Calculated properties

When the (100) surface of Sc3C4 (P4/mnc) (terminated by C (out of ScC3), with 2 Sc, ScC2 (out of ScC3) and 2 C beneath) is calculated with DFT-r2SCAN, the surface formation energy is 1.50 J/m2.
We ran DFT-r2SCAN on the (20-1) surface of Ba2RuO2Se2 (C2/m) (Ba-terminated, with O beneath) and found that its surface formation energy is 0.64 J/m2.
We ran r2SCAN+rVV10 on the (100) surface of Y6RhTe2 (Pnma) (ending in YTe over Y) and found that its surface formation energy is 0.89 J/m2.
When the (001) surface of niobium hemicarbide (Pbcn) (Nb-terminated, with C beneath) is calculated with DFT-r2SCAN, the surface formation energy is 3.32 J/m2.
We ran DFT-r2SCAN on the (10-10) surface of Sr3Mg2Cu2P4 (P-3m1) (terminated by a half layer of Sr, with MgCuP2 beneath) (remark: The ionisation energy lies outside the usual range, so it may be wrong) and found that its surface formation energy is 1.10 J/m2.
We ran DFT-r2SCAN on the (100) surface of Zr2Ga (I4/mcm) (ending in half a plane of Ga over Zr) and found that its surface formation energy is 2.09 J/m2.
We ran DFT-r2SCAN on the (110) surface of CaAl4O7 (C2/c) (ending in O over Al) and found that its surface formation energy is 1.62 J/m2.
We ran DFT-r2SCAN on the (11-20) surface of LuCuO2 (R-3m) (LuCuO2-terminated, with LuCuO2 beneath) and found that its surface formation energy is 1.21 J/m2.